Simulation summary

[r2SCAN+rVV10] 4-atom Mg cluster on the Rh(111) surface, before reaction with the surface (remark: this method missed its lab check; the slab's magnetism may be an artefact): relative energy of the upright or heaped isomer with respect to the flat-lying isomer = 1.95 eV
[GGA-PBEsol] Si diffusion along the Σ7 (321)[-111] symmetric tilt grain boundary in bcc Mo (remark: the same calculation in r2SCAN missed its lab check): E_m(Si_Mo–V_Mo) along [1̄11] = 1.69 eV, E_m(Si_Mo–V_Mo) along [14̄5] = 2.58 eV, E_m of the Si interstitial/interstitialcy along [1̄11] = 0.29 eV, E_m of the Si interstitial/interstitialcy along [14̄5] = 3.14 eV
[r2SCAN molecular dynamics] bare Si(100), with buckled dimers (p(2×2)), one impact of a neutral 25 eV C atom, incident along the normal, on a line that passes 1.79 Å from Si at the top and 0.84 Å from Si 1.4 Å below the top, slab at 0 K, depths below the host's highest atom, negative above it (remark: one trajectory, not a mean): slab kinetic energy at 18.4 fs = 2.06 eV, slab kinetic energy at 19 fs = 3.49 eV, slab kinetic energy at 39.3 fs = 11.10 eV, slab kinetic energy at 71.4 fs = 12.93 eV, slab kinetic energy at 163.8 fs = 7.47 eV, slab kinetic energy at 286.3 fs = 7.77 eV
[r²SCAN] amorphous In-Ga-O with In:Ga = 2:1, O atom (bonded to 3 In and 1 Ga; 3.48 Å from the defect) at interstitial H (charge -1; as a hydroxyl; nearest metals Ga at 2.3 Å, Ga at 2.4 Å, In at 2.6 Å, In at 2.8 Å and Ga at 3.0 Å) (remark: not checked against measurements; a learned potential made the glass; it may ionize in a larger cell; metals trap two of the electrons, and in HSE06 such forms are almost never as stable as charge +1; includes a lasting rearrangement of the glass; without the cell's charged background, about 0.2 eV higher per unit of positive charge; with the core hole its sign may differ): O 1s BE shift (initial state only) vs. mean O BE of the defect-free film = -0.24 eV, O 1s binding energy shift without final-state effects, relative to the same atom in the absence of the defect = 0.08 eV
[r2SCAN+rVV10] Zn and Hf co-doped wurtzite AlN (8.33% and 8.33% of cation sites, respectively), (0001) film biaxially strained by +1%, one Al₄₀Zn₄Hf₄N₄₈ SQS, P reversal in 48 f.u., lowest path found, path unconstrained (remark: not checked against measurements): ferroelectric switching energy barrier = 77.6 meV per formula unit
[RPBE] germanium dangling bond with two Ge neighbors and one O neighbor, near the interface between Ge(001) and Al₂O₃, 0.3 Å into the Ge from interface 2, the lower (001) face of Ge against Al2O3, total charge 0, reaction: Ge-H + HF → Ge-F + H2 (remark: one path at one site in one model; not checked against measurements): transition-state energy relative to the isolated neutral passivated site and gas-phase HF = 1.99 eV, reaction energy referenced to isolated reactants, with the products fully separated = 0.26 eV
[transition-state theory with Eckart tunneling on ωB97M-V//ωB97X-D3(BJ)] reaction of MoClF₃ with HF to form MoF₄ and HCl in the gas phase (remark: this method missed its lab check on rates): log₁₀ reaction probability per collision (100 °C, high-pressure limit) = -8.6, log₁₀ reaction probability per collision (200 °C, high-pressure limit) = -7.6, log₁₀ reaction probability per collision (300 °C, high-pressure limit) = -6.9, log₁₀ reaction probability per collision (400 °C, high-pressure limit) = -6.5
[RPBE//r2SCAN+rVV10] H-terminated Si₀.₅Ge₀.₅(100)-(2×1) with one H per dimer atom, reaction Si-H* + MgCp2 → Si-Mg(C5H5)* + CpH (ligand exchange on a hydrogen-ended surface), 1.22 nm² supercell (remark: not checked against measurements; one random arrangement of the alloy): adsorption energy before reaction (negative if bound) = 0.36 eV, reaction energy with both reactants and products at infinite separation = 0.57 eV, reaction energy from separated reactants to adsorbed products, before desorption = 1.10 eV, ΔE_des of the gaseous product = -0.53 eV
[rev-vdW-DF2//r2SCAN+rVV10] fluorine-terminated bixbyite-type In₂O₃(111) with a F surface density of 3.4 nm⁻², ligand transfer F* + AlH(CH3)2 → H* + AlF(CH3)2, which hands H to a top In atom (originally bonded to 3 O and 3 F), 1.78 nm² supercell (remark: r2SCAN+rVV10 missed its lab check on barriers; a higher saddle may lie on the way; a lower path may exist; the barrier may be largely the molecule's release from another site): apparent activation barrier relative to the separated reactants = -1.09 eV, activation energy of the reverse reaction, measured from the adsorbed products = 0.47 eV
[LAK on r2SCAN geometries] amorphous In-Ga-O with In:Ga = 1:5, O atom (bonded to 1 In and 2 Ga; 2.44 Å from the defect) at interstitial H (charge -1; as H on metal; nearest metals Ga at 1.5 Å, Ga at 2.6 Å, Ga at 2.7 Å, In at 2.8 Å and Ga at 3.1 Å) (remark: such values missed their lab check; a learned potential made the glass; usually not the lowest form at this charge; includes a lasting rearrangement of the glass): ¹⁷O C_Q = 4.99 MHz
[PBEsol on r2SCAN geometries] AlF₃ (aluminum fluoride), Al PKA, α-AlF₃, 6 F neighbours, 176-atom supercell at 0 K, PKA direction [1 -0.81 -0.19 0.09], 38° from the closest bond direction, impact parameter 1.0 Å with the F atom 3.4 Å ahead, single trajectory at E_PKA = 42.8 eV (remark: not checked against measurements): total formation energy of the relaxed residual defects = 5.22 eV
[r²SCAN] amorphous Ga-Zn-O with Ga:Zn = 5:1, O atom (bonded to 2 Ga and 1 Zn; 3.47 Å from the defect) at an O vacancy holding two H (charge 0; as two H on metals; the missing O was bonded to 2 Ga and 1 Zn; nearest metals Ga at 1.7 Å, Ga at 1.9 Å, Zn at 2.0 Å, Ga at 3.0 Å and Ga at 3.2 Å) (remark: such values missed their lab check; a learned potential made the glass): ¹⁷O C_Q = -5.50 MHz, EFG asymmetry parameter η = 0.67
[optB88-vdW on rev-vdW-DF2 geometries] bare tetragonal SrTiO3(001), SrO-ended, ordered monolayer of the phosphonic acid C4H11O3P (R-PO(OH)2 → RPO3H* + H*, R = butyl, H* on a surface anion) (remark: not checked against measurements; a small difference, which magnifies errors; at one density or more, protons moved, so the layer isn't quite the equation's product): ΔE per added molecule (3.30 → 4.95 molecules/nm², ΔE < 0 favorable) = -2.8 eV
[r²SCAN] an O vacancy holding one H in amorphous In-Ta oxide (In:Ta = 5:1), Fermi level at the conduction band minimum, against ½O2 and ½H2 (remark: a learned potential made the glass; not checked against measurements; single trapped electrons weren't searched, and may be lower in hybrids): standard deviation of the formation energy over sites, charge state +1 = 0.49 eV
[r2SCAN+rVV10] hydroxylated hexagonal La2O3(0001), with 10.0 OH per nm², surface O atom (bonded to H and La, and to Al of the adsorbate; donating an H bond to O; 0.4 Å above the adsorbate-free surface's top heavy atom) beside the adsorbed product of the step O-H* + O-AlEt2* → (O)2AlEt* + C2H6 (earlier: AlEt3 monomer binds at O-H and loses Et as C2H6), coverage 0.83 per nm² (remark: one of several forms of this termination; the surface is metastable, as it has a lower form; the product may have lower forms): d(O–H) = 0.98 Å, d(O–La) = 2.50 Å, O–Al bond length to the adsorbate = 1.81 Å, H···O distance of the donated hydrogen bond = 1.97 Å
[optB88-vdW//rev-vdW-DF2] reaction ZrCl4* + Al* → ZrCl3* + AlCl* on Al-terminated D023-ZrAl3(110) (remark: the same calculation in rev-vdW-DF2 missed its lab check; the saddle is only one stage's, and another may be higher; the barrier may be too low, as DFT didn't follow the whole path; DFT didn't follow the whole path): activation energy relative to the separately adsorbed reactants = 1.05 eV
[r2SCAN on HSE06 geometries] ordered Hf₀.₅Zr₀.₅O₂ in #7, substitutional Ag impurity at the Hf site, polar orthorhombic phase, Hf and Zr in alternate (001) planes, charge +1, spin 1, about C1 symmetry, nucleus: Zr with 7 O at 2.02 to 2.26 Å, 4.37 Å from the atom with the most spin (remark: a lower, rearranged state exists): Voronoi atomic spin population ρ = -0.012 electrons
[optB88-vdW//rev-vdW-DF2] the reaction 11/8 Mo5Si3(s) + MoO2Cl2(g) → 21/8 Mo3Si(s) + SiO2(s) + 1/2 SiCl4(g) (remark: this method missed its lab check, putting depositions too far uphill): reaction energy (electronic) = -4.11 eV, Gibbs free energy of reaction at 200 °C and 1 bar partial pressure of each gas = -3.34 eV, Gibbs free energy of reaction at 300 °C and 1 bar partial pressure of each gas = -3.20 eV, Gibbs free energy of reaction at 400 °C and 1 bar partial pressure of each gas = -3.05 eV
[r2SCAN+rVV10] silicon-rich hydrogenated amorphous silicon nitride (SiN:H) with 13% H (modelled as Si52N56H16), reaction Si-H + NH3 → Si-NH2 + H2 of one molecule with one Si-H bond, at one 1.48 Å bond picked as typical, with the attacked Si bonded to H at 1.48, N at 1.75, N at 1.77 and Si at 2.41 Å, and the leaving H to 1 Si (remark: the glass is a bond-switching model; other bonds change too): zero-point contribution to the precursor-state energy (referenced to the gas-phase molecule and pristine glass) = 0.17 eV, ZPE-corrected minus uncorrected reaction energy (relative to the free gas and the empty glass, by-product released to the gas phase) = -0.12 eV
[HSE06 on r2SCAN geometries] amorphous phase of In-Ga-Zn-O with 2:1:1 cation stoichiometry, O atom (bonded to 1 In, 1 Ga and 1 Zn; 2.80 Å from the defect) at interstitial H (charge -1; as a hydroxyl; nearest metals Zn at 2.4 Å, Zn at 2.4 Å, Ga at 2.8 Å, In at 2.9 Å and Ga at 3.0 Å) (remark: such values missed their lab check; a learned potential made the glass; it may ionize in a larger cell; metals trap two of the electrons, and in HSE06 such forms are almost never as stable as charge +1): ¹⁷O C_Q = 5.41 MHz
[r²SCAN] amorphous In-Ga-Zn oxide (In:Ga:Zn = 5:1:6), Zn atom (bonded to 4 O; 2.51 Å from the defect) at interstitial H (charge +1; as a hydroxyl; nearest metals Zn at 2.5 Å, Zn at 2.5 Å, Zn at 2.5 Å, Zn at 2.6 Å and Zn at 2.8 Å) (remark: such values missed their lab check; a learned potential made the glass; includes a lasting rearrangement of the glass): electric quadrupole interaction constant C_Q(⁶⁷Zn) = 18.5 MHz, EFG asymmetry parameter η = 0.73
[RPBE on r2SCAN geometries] a-InGaZnO₄, initially bare, with O swapped for 2 F at 0.9 nm⁻², recoil ejection of InF from the surface, kick along the outward normal to the group InF as a whole with ligands that it shared with its neighbours, which has 3 In-O and 1 F-Ga bonds to the surface and whose In lies 1.10 Å below the highest atom, 1.16 nm² cell at 0 K (remark: not checked against measurements; a learned potential made the glass): energy required to fully detach neutral InF without re-optimisation of either fragment = 5.65 eV
[LAK on r2SCAN geometries] amorphous In-Ga-Zn oxide (In:Ga:Zn = 1:4:1), O atom (bonded to 2 Ga and 1 Zn; 3.19 Å from the defect) at an O vacancy (charge 0; the missing O was bonded to 3 Ga; nearest metals Ga at 1.4 Å, Ga at 1.7 Å, Ga at 2.4 Å, Ga at 3.5 Å and In at 3.6 Å) (remark: such values missed their lab check; a learned potential made the glass): ¹⁷O C_Q = -4.82 MHz
[r2SCAN+rVV10] anion-doped polar o-Hf₀.₅Zr₀.₅O₂ with 3.12% of the anion sites occupied by N and 1.56% of the O sites vacant as charge compensation, polar-phase (111) in-plane lattice, ε_∥ = 0%, this phase in its lowest-energy epitaxial orientation, single quasirandom Hf₁₆Zr₁₆O₆₁N₂ supercell (remark: not checked against measurements): energy difference from the polar Pca2_1 film, E − E_film(Pca2_1) = 0.0 meV per formula unit
[LAK on r2SCAN geometries] ZnO (space group P63mc) with 1.39% As occupancy of the Zn sites (5.9×10²⁰ As atoms per cm³), periodic neutral dopants, r2SCAN lattice of the undoped material, dopant site symmetry m, SOC not included (remark: not checked against measurements; another form is close in energy, and other methods may prefer it): ΔE_VBM (doped minus undoped, host cores aligned) = 0.006 eV, fraction of spectral weight preserved at the valence band edge = 90 %, VBM weight on As = 0.1 %, doping-induced conduction band edge shift (aligned at the host cores) = 0.144 eV, CBM spectral weight = 86 %, As share of the CB edge = 3.7 %
[rev-vdW-DF2] a-SiO₂ surface at a coverage of 4.1 OH/nm², band of the Si-O stretch of OH bonded to Si (mixed with the Si-O stretch of O bonded to Hf and Si; 2 modes per cell) at the reacting site after the step O-H* + O-Hf(C5H5)(NMe2)2* → (O)2Hf(C5H5)(NMe2)* + HNMe2 (earlier: HfCp(NMe2)3 binds at O-H and loses NMe2 as HNMe2), 1.5 nm² surface cell (remark: not checked against measurements; one small patch, and a learned potential made the glass; the product may have lower forms): absolute IR intensity A per cell (E-field perpendicular to the surface) = 3.1 km/mol
[harmonic transition-state theory on r2SCAN+rVV10//rev-vdW-DF2] cyclo[CCCHCHCHCH]_ad → CCHCHCHCHC_ad on the (100) surface of Ir (remark: the same calculation in rev-vdW-DF2 missed its lab check on barriers): decadic logarithm of the forward rate coefficient in s⁻¹ at 200 °C = -3.5, decadic logarithm of the forward rate coefficient in s⁻¹ at 300 °C = -0.6, decadic logarithm of the forward rate coefficient in s⁻¹ at 400 °C = 1.4, log10 k_r (s⁻¹) for the reverse reaction at 300 °C = 0.2
[r2SCAN+rVV10//rev-vdW-DF2] chd adsorbed on Ru(0001) precovered with 1.9 chd per nm², 1.59 nm² cell, chd: 1,3-cyclohexadiene (remark: the same calculation in rev-vdW-DF2 missed its lab check on clean surfaces): chemisorption or physisorption energy (negative if bound) = -2.30 eV
[LAK ΔSCF on r2SCAN geometries] amorphous phase of In-Ga-Zn-O with 1:3:6 cation stoichiometry, Ga atom (neighbours O at 1.83, 1.85, 1.90 and 1.91 Å; nearest metal Zn at 2.93 Å), defect-free, melt-quenched sample 5 (remark: not checked against measurements; a learned potential made the glass): gallium 2p core-level binding energy minus its mean value in the film without defects = 0.08 eV
[PBEsol on HSE06 geometries] wurtzite GaN in P63mc, Fe on Ga's site next to Ge on Ga's site, charge 0, spin 2, about C1 symmetry, nucleus: N with 1 Ge at 1.83 Å, 2 Ga at 1.95 Å and 1 Fe at 2.10 Å, 2.1 Å from the atom with the most spin: isotropic hyperfine parameter A_iso of ¹⁴N = 2.82 MHz, dipolar hyperfine coupling T of ¹⁴N (A∥ = A_iso + 2T) = 0.73 MHz, ¹⁴N quadrupole coupling constant e²qQ/h = -1.54 MHz, Voronoi atomic spin population ρ = 0.076 electrons
[HSE] B on Si's site near the interface of SiO2 on Si(001) (model 2), d_int = 2.8 Å (in Si, from interface #1) (remark: one site in one model; shallow levels aren't counted; includes a wider rearrangement of the stack): charge state stable for all Fermi levels in the Si band gap = -1 e
[r2SCAN+rVV10] one Pb atom on free-standing monolayer 1T-ZrS2 with one S vacancy in the upper face, where it lands from below (remark: the spin state depends on the k-mesh): m_Hirshfeld(Pb) = 0.06 Bohr magnetons, total magnetic moment = 2 Bohr magnetons